Computed values

Formula  Symmetry  System  Theory  Remark  γ_surf [J/m^2]
ordered Ge0.5Si0.5O2(001)  P-42_1m, no. 113  16.8-Å-thick slab  PBEsol  -  2.60
SnZnO2(010)  Pm, no. 6  15.3-Å-thick slab  r2SCAN  -  0.68
MgNb2Ir3  P4/mmm  (110) surface, 8.2 Å film  rVV10  doubtful: it includes the strain energy of another functional's geometry  2.41
LaVNiP2  I-4m2  (100) surface, 7.6 Å film  PET-OMat-S (machine-learned potential)  -  1.21
B3P2As(11-20)  P3m1, no. 156  8.1-Å-thick slab  WC  doubtful: it includes the strain energy of another functional's geometry  1.98
KHgSe  C2/m  (001) surface, 7.2 Å film  WC  doubtful: it includes the strain energy of another functional's geometry  0.15
BaIrP(001)  Cmce, no. 64  7.7-Å-thick slab  r2SCAN+SOC  doubtful: it includes the strain energy of another functional's geometry  1.34
In2AlSb3(010)  Cm, no. 8  11.5-Å-thick slab  PET-OMat-S (machine-learned potential)  -  0.25
Na2InGaSe4(100)  I-4, no. 82  6.7-Å-thick slab  BEEF-vdW  doubtful: it includes the strain energy of another functional's geometry  0.44
SrZnGa(11-20)  P6_3/mmc, no. 194  9.1-Å-thick slab  HSE06  doubtful: it includes the strain energy of another functional's geometry  0.87
WMo2Cr(110)  P4/mmm, no. 123  8.7-Å-thick slab  MS-PBEl  doubtful: it includes the strain energy of another functional's geometry  3.16
Ni3AgSn2Bi(010)  Cm, no. 8  8.3-Å-thick slab  LDA  doubtful: it includes the strain energy of another functional's geometry  1.15
WAs  I41md  (110) surface, 5.9 Å film  MACE-MPA-0 (machine-learned potential)  -  1.14
lead(II) oxide(010)  P2_12_12_1, no. 19  8.2-Å-thick slab  LDA  doubtful: it includes the strain energy of another functional's geometry  0.48
Ti2Al5  C2/m  (100) surface, 11.3 Å film  PBEsol  -  2.00
bismuth selenide(100)  P2_1/m, no. 11  21.7-Å-thick slab  optB86b-vdW  doubtful: it includes the strain energy of another functional's geometry  0.24
Sn2Si3C2Ge3(100)  I-4m2, no. 119  3.7-Å-thick slab  r2SCAN  doubtful: it includes the strain energy of another functional's geometry  0.85
BeZnTe2(110)  I-42d, no. 122  6.2-Å-thick slab  r2SCAN  -  0.39
Pd4AuIn(100)  C2/m, no. 12  8.4-Å-thick slab  HISS  doubtful: it includes the strain energy of another functional's geometry  1.38
HgGeS(11-20)  P3m1, no. 156  10.7-Å-thick slab  r2SCAN  -  0.23
KHS  R3m  (11-20) surface, 4.9 Å film  HSE06  -  0.20
LaYGa2  P4/mmm  (110) surface, 15.3 Å film  optPBE-vdW  doubtful: it includes the strain energy of another functional's geometry  1.01
cubic Cs2NaAlF6(110)  -  6.1-Å-thick slab  r2SCAN+D3(BJ)+SOC  doubtful: it includes the strain energy of another functional's geometry  0.49
dihafnium nitride(010)  Pnnm, no. 58  5.4-Å-thick slab  optB88-vdW  doubtful: it includes the strain energy of another functional's geometry  2.65